{"compound": "Ga4SeTe3", "space_group": "Pm", "system": "under +4.5% shear between [100] and [010]", "method": "LDA", "remark": "doubtful: the gap is so narrow that the bands may be crossed or inverted", "theoretical Eg [eV]": 0.07}
{"compound": "AlS2Tl", "space_group": "I-4m2", "system": "constrained to the KAlS2 lattice", "method": "PBEsol", "theoretical Eg [eV]": 1.45}
{"compound": "Ge2Se5Sn2Te3", "space_group": "P1", "method": "HSE06", "theoretical Eg [eV]": 0.61}
{"compound": "As2CsCu3K2", "space_group": "R-3m", "system": "2 GPa", "method": "PBEsol", "theoretical Eg [eV]": 0.77}